- YRh$_3$Ga$_2$ (space group P6/mmm, hexagonal): HSE06 volume 16.8 Å³/atom